Computed values

MACE-MPA-0 (machine-learned potential) run on Ba3Sn2O7 (space group Cmmm), -2.4% biaxial strain in the (100) plane, other dimensions held finished: strain energy per atom = 8.384 meV per atom, mean in-plane stress σ∥ (positive = tensile) = -3.302 GPa
optPBE-vdW run on VPt4Se8Te2 (space group P3m1) finished: DOS near EF (about ±0.4 eV) = 0.383 states/eV per atom, spin polarisation in the vicinity of the Fermi level = 39.00 %, maximum local spin moment = 1.530 μB
DFT (r2SCAN) run on Sc₅PSe₄ (space group I4/m, tetragonal), P = 4 GPa finished: change in cell volume = -4.205 %
DFT (LDA) run on TaZrSe₂Te₂ (space group P3̄m1, trigonal), P = 1.5 GPa finished: calculated energy band gap = 0.00 eV
DFT (r2SCAN) run on DyCu3B2 (space group P6/mmm) (remark: doubtful) finished: DOS near EF (about ±0.2 eV) = 0.912 states/eV per atom
N12 run on coesite (silicon(IV) oxide), (010) biaxial strain, ε = -0.8% finished: conduction-band effective mass = 0.52 m0 [lab value: SiO2 (amorphous): electron mass 0.5 m_e (film, tunnelling effective mass, thermally grown thin oxide, Fowler-Nordheim tunnelling)]
hybrid DFT (HSE06) run on SnTi₃N (space group Cmcm, orthorhombic) (remark: without LO-TO splitting) finished: top zone-centre optical mode = 621 cm⁻¹
PET-OMAD-S (machine-learned potential) run on B8 magnesium telluride, +2% uniaxial deformation along [112̄0], cell otherwise fixed finished: strain energy per atom = 2.573 meV per atom, longitudinal stress in uniaxial tension (+) or compression (−) = 1.560 GPa